{"compound": "tetragonal Cr₂Tl", "space_group": "I4/mmm", "method": "LDA", "remark": "without LO-TO splitting", "ω_max(Γ) [cm⁻¹]": 339}